formula, space group, case, functional, remark, result
AgTlTe, No. 129, -, DFT-PBEsol, -, energy relative to the Pnma phase 13.07 meV atom⁻¹
CaAg2La, No. 225, -, DFT-HSE06, doubtful: it includes the strain energy of another functional's geometry, ΔH_f -0.29 eV atom⁻¹
RbAg2RhF6, R-3, -0.8% biaxial strain in the (11-20) plane, WC, -, cell volume per atom 16.3 Å^3/atom
BaIrSiO6, No. 149, [11-20] axis strained uniaxially by -2%, HSE03, doubtful, theoretical band gap 0.73 eV
RhPdZn2, P4/mmm, -, PET-OMAD-S (machine-learned potential), without LO-TO splitting, highest-frequency Γ mode without LO–TO splitting 240 cm^-1
CaFeOS, No. 4, (100) in-plane biaxial strain of -1.2%, PBEsol+DMFT, -, maximum PM-phase persistent d-shell moment 3.781 Bohr magnetons; highest instantaneous on-site magnetic moment of the d electrons 3.813 Bohr magnetons
Mn2FeNi, Pmm2, -, MEAM (force field), -, cell volume per atom 11.9 Å^3/atom
MgLaCu2, No. 166, -, DFT-HSE06, -, theoretical band gap 0.00 eV